Simulation summary

Crystal, Space group, Case, Theory, Remark, Result
Cs2ZnSi, #63, "-3% biaxial strain parallel to (001), zero out-of-plane strain", GGA-PBEsol, -, calculated minimum direct energy gap 0.497 eV
CdPbAs2, #40, -, WC, -, volume per atom 29.4 Å³ per atom
AuNiSn, P-62m, -, MACE-MPA-0 (machine-learned potential), -, bulk modulus K 110 GPa
Co2Pt5Ir3Si5, #160, constrained to the Co2Pt5Ni3Si5 lattice, r²SCAN, -, density of states within about 0.4 eV of the Fermi energy 0.695 states/eV per atom
Rb2Cd2AsBi, #99, -, r²SCAN, -, G_VRH 12.39 GPa; Hill Young's modulus E_H 31.43 GPa; elastic stiffness coefficient c11 50.18 GPa; elastic stiffness coefficient c12 11.12 GPa; elastic stiffness coefficient c13 13.38 GPa; elastic stiffness coefficient c33 31.48 GPa
C12H12Br2Cl2CuN2, #2, -, DFT-LDA, -, maximum local spin moment 0.000 μ_B
Ba2LiAg3Sn4, #115, -, PBEsol+D3(BJ), -, density of states within about 0.2 eV of the Fermi energy 0.557 states/eV per atom
Cs3Rb2CuBiSb, R3m, -, GLLB-SC, doubtful, reciprocal of the direction-averaged inverse hole effective mass 1.428 m_e
ScNi7O12, Im-3, -, N12, -, net magnetization 0.00 μB per atom
KRuO3, #221, -, GGA-PBEsol, -, formation energy per atom -1.28 eV/atom
FeNiSn, F-43m, -, GGA-PBEsol, -, calculated band gap 0.00 eV
TiMo3, Fm-3m, "+3% biaxial strain in the (111) plane, other dimensions held", r²SCAN, -, density of states within about 0.2 eV of the Fermi energy 0.849 states/eV per atom; average band velocity magnitude at E_F 5.312 10⁵ m/s; energy difference ΔE with respect to the unstrained lattice 38.51 meV atom⁻¹; mean in-plane stress σ_∥ (positive = tensile) 12.83 GPa
In4C3, #166, +4.5% uniaxial strain parallel to [11-20], PET-MAD-S 1.6 (machine-learned potential), -, volume per atom 17.3 Å³ per atom
SbSe2, #12, biaxially strained by +2% in the (001) plane, PBEsol+D3(BJ), -, effective mass of electrons 0.16 m_e
CsO2I, C2/c, -, HSEsol, -, calculated minimum direct energy gap 2.961 eV; median energy of optical excitations 8.784 eV
Pd4In3, #139, -, SOGGA11, -, formation energy per atom -0.40 eV/atom